## alpha-alumina, tungsten interstitial, net spin 1 μB at charge +1 and 0 μB at charge 0
HSE06 results
remark: such barriers missed their lab check, and real ones can be far lower
height of the crossing point above the initial-state minimum in the configuration coordinate diagram, electron capture at q = +1: 0.16 eV
ΔE_b for e⁻ capture (Marcus), initial charge state +1: 0.15 eV